Simulation summary

Bi on the Sn site (BiSn) (6-fold site) in AgIn<sub>3</sub>Sn<sub>2</sub>S<sub>8</sub> (space group R3m) (1 in 4) was studied in HSE06 (remark: doubtful: it includes the strain energy of another functional's geometry), where its energy of substitution equals -0.2 eV. Mo on the Cd site (MoCd) in CdSnP<sub>2</sub> chalcopyrite (1 in 8) was studied in HSE06 (remark: doubtful: it includes the strain energy of another functional's geometry), where its energy of substitution equals 1.8 eV. As on the Sn site (AsSn) (next to 2 Ge and 2 Si) in SnGe<sub>4</sub>Si (space group P1) (1 in 4) was studied in PET-OMat-S (machine-learned potential), where its energy of substitution equals 0.1 eV. Within r²SCAN+D3(BJ), Sb on the Ag site (SbAg) in AgNCO (space group P2<sub>1</sub>/m) (1 in 8) is found to have an energy of substitution of 1.4 eV. Be on the In site (BeIn) (3-fold site) in In<sub>3</sub>Se<sub>4</sub> (space group R-3m) (1 in 12) was studied in TM (remark: doubtful: it includes the strain energy of another functional's geometry), where its energy of substitution equals 0.0 eV. S on the O site (SO) in Cs<sub>3</sub>IrO<sub>4</sub> (space group I4/mmm) (1 in 16) was studied in HSE06, where its energy of substitution equals 1.5 eV. Pb on the Ag site (PbAg) (site 1 of 3) in Pd<sub>2</sub>Ag<sub>5</sub> (space group C2/m) (1 in 20) was studied in PBEsol, where its energy of substitution equals 0.0 eV. Within r2SCAN, Ba on the La site (BaLa) in MgLaRhGe<sub>2</sub> (space group I-4m2) (1 in 5) is found to have an energy of substitution of 1.6 eV. Cd on the Ta site (CdTa) (3-fold site) in Ta<sub>3</sub>AlC<sub>2</sub> (space group P6<sub>3</sub>/mmc) (1 in 24) was studied in PET-OMat-S (machine-learned potential), where its energy of substitution equals 3.4 eV. O on the S site (OS) in Mg<sub>4</sub>STe<sub>3</sub> (space group Pmn2<sub>1</sub>) (1 in 4) was studied in PBEsol, where its energy of substitution equals -1.7 eV. Within PBEsol, Al on the Zn site (AlZn) in CaMgYZn (space group F-43m) (1 in 8) is found to have an energy of substitution of -0.3 eV. Pd on the Ni site (PdNi) in ZrNi<sub>2</sub>Si<sub>2</sub> (space group I4/mmm) (1 in 10) was studied in HSE06, where its energy of substitution equals 0.1 eV. H on the O site (HO) in rutile GeO<sub>2</sub> (space group P4<sub>2</sub>/mnm) (1 in 16) was studied in HSE06, where its energy of substitution equals 5.6 eV. Within HSE06, B on the Ge site (BGe) (site 3 of 10) in Sn<sub>2</sub>Ge<sub>5</sub> (space group Cm) (1 in 30) is found to have an energy of substitution of 1.0 eV. Sb substituting for Po (6-fold site) in RaPo3 (space group P4/mbm) (1 in 24) was studied in r2SCAN (remark: doubtful), where its energy of substitution equals 1.0 eV. Within PBEsol, As substituting for N (next to 1 Ta and 5 Zr) in Zr5TaN6 (space group Pm) (1 in 12) is found to have an energy of substitution of 5.0 eV. Within PET-OMat-S+D3(BJ) (machine-learned potential), P on the S site (PS) (site 1 of 7) in Hf<sub>3</sub>ZrS<sub>7</sub>Se (space group P3m1) (1 in 28) is found to have an energy of substitution of 2.6 eV. Bi substituting for Sn in NbSnS2Se2 (space group P-3m1) (1 in 4) was studied in r²SCAN+D3(BJ), where its energy of substitution equals 1.5 eV. Sn substituting for As in Bi4As2Se3 (space group P-3m1) (1 in 8) was studied in rev-vdW-DF2, where its energy of substitution equals 1.0 eV. C substituting for N (site 5 of 6) in HfZr4NbN6 (space group P3m1) (1 in 18) was studied in r²SCAN+D3(BJ) (remark: doubtful), where its energy of substitution equals 1.1 eV. Within LDA, P substituting for Te in Be2SeTe (space group I-42d) (1 in 16) (remark: doubtful: it includes the strain energy of another functional's geometry) is found to have an energy of substitution of 1.1 eV. As on the Se site (AsSe) (next to 4 Cd) in Cd<sub>3</sub>Hg<sub>3</sub>S<sub>4</sub>Se<sub>2</sub> (space group P3m1) (1 in 6) was studied in r2SCAN, where its energy of substitution equals 2.2 eV. Within PBEsol+D3(BJ), N on the Se site (NSe) in stannite Cu<sub>2</sub>CdGeSe<sub>4</sub> (1 in 16) (remark: doubtful: it includes the strain energy of another functional's geometry) is found to have an energy of substitution of 1.2 eV. Within PET-OMat-S (machine-learned potential), Li on the Cu site (LiCu) in TiCuAl<sub>4</sub> (space group I4/mmm) (1 in 4) is found to have an energy of substitution of 0.4 eV.